Q: What does r2SCAN+rVV10 give for a film of rhombohedral LaAlO3 (01-12) on MnSe (100)?
A: The shortest distance across is 1.98 Å.

Task: estimate the r2SCAN+rVV10 result for a film of GaPO4 (10-10) on trigonal SiO2 (10-10), fit 3.
Answer: shortest distance across 1.64 Å

Q: What does r2SCAN+rVV10 give for a film of Ag (100) on Ba2PbO4 (001)?
A: The shortest distance across is 2.38 Å and the interface dipole is 1.90 eV.

Q: What does r2SCAN+rVV10 give for I4/mcm Cr5B3(101) on F-43m ZnSe(110)?
A: The shortest distance across is 2.14 Å and the interface dipole is 0.409 eV.

Q: What does r2SCAN+rVV10 give for a film of RbMnF3 (100) on Si (100)?
A: The shortest distance across is 1.62 Å and the interface dipole is -1.80 eV.

Q: What does r2SCAN+rVV10 give for a film of SrTl (111) on Sb2TeSe2 (0001)?
A: The shortest distance across is 3.15 Å.

Q: What does r2SCAN+rVV10 give for a film of Pr (0001) on BAs (110)?
A: The shortest distance across is 2.52 Å and the interface dipole is -1.82 eV.

Task: estimate the r2SCAN+rVV10 result for a film of HfH2 (101) on cubic C (100).
Answer: shortest distance across 2.09 Å and interface dipole -1.77 eV

Q: What does r2SCAN+rVV10 give for a film of MnPt (110) on Ba2ZnBi2 (011)?
A: The shortest distance across is 2.53 Å and the interface dipole is 1.28 eV.

Task: estimate the r2SCAN+rVV10 result for P63/mmc Ru(10-11) on R-3 ZnSnF6(01-12).
Answer: shortest distance across 2.21 Å and interface dipole -0.850 eV

Q: What does r2SCAN+rVV10 give for a film of Ta2AlC (0001) on BiCuS2 (001)?
A: The shortest distance across is 2.40 Å and the interface dipole is 0.194 eV.

Task: estimate the r2SCAN+rVV10 result for Pm-3m HoRh(110) on C2/m Y2Si2O7(110).
Answer: shortest distance across 2.24 Å and interface dipole 0.785 eV

Task: estimate the r2SCAN+rVV10 result for a film of InSb (110) on CaAl4O7 (11-1).
Answer: shortest distance across 2.08 Å

Q: What does r2SCAN+rVV10 give for a film of Al (111) on Ca2PI (0001)?
A: The shortest distance across is 3.43 Å and the interface dipole is 0.295 eV.

Task: estimate the r2SCAN+rVV10 result for Amm2 BaTiO3(100) on I-4 ZnAl2Se4(100).
Answer: shortest distance across 3.42 Å

Q: What does r2SCAN+rVV10 give for a film of Ba2HfS4 (110) on Ba2BiSbO6 (01-12)?
A: The shortest distance across is 1.95 Å.

Q: What does r2SCAN+rVV10 give for a film of SrAl4O7 (110) on Si (100)?
A: The shortest distance across is 1.71 Å and the interface dipole is -1.95 eV.

Q: What does r2SCAN+rVV10 give for a film of Cu (111) on Nd2O3 (0001)?
A: The shortest distance across is 2.15 Å and the interface dipole is 1.66 eV.

Q: What does r2SCAN+rVV10 give for a film of Nb (111) on SiC2N4 (111), fit 2?
A: The shortest distance across is 2.16 Å.

Task: estimate the r2SCAN+rVV10 result for a film of Ta (100) on InGaN2 (010) [wurtzite (10-10)].
Answer: shortest distance across 2.09 Å and interface dipole -0.545 eV

Task: estimate the r2SCAN+rVV10 result for Im-3m Nb(110) on Pm-3m KTaO3(110).
Answer: shortest distance across 2.09 Å and interface dipole 0.719 eV

Q: What does r2SCAN+rVV10 give for a film of LaH2 (111) on rhombohedral CuAlO2 (01-12)?
A: The shortest distance across is 1.73 Å and the interface dipole is -0.419 eV.

Q: What does r2SCAN+rVV10 give for P4/mmm Sr2Nb5O9(001) on P-4m2 AlGaAs2(100) [zincblende (110)]?
A: The shortest distance across is 1.81 Å and the interface dipole is -2.54 eV.

Q: What does r2SCAN+rVV10 give for a film of Ti (10-10) on trigonal SiO2 (01-11)?
A: The shortest distance across is 2.03 Å.